Compound, Symmetry, Case, Method, HSE06 donor level of Hi below the conduction band minimum [eV], Deepest defect transition level measured from the nearer of the VBM and CBM (HSE06) [eV]
hexagonal LaNbO2F4, "P63/m, No. 176", H_i defect, the study of a defect in HSE06 (on r2SCAN+rVV10's structures), 0.46, 0.46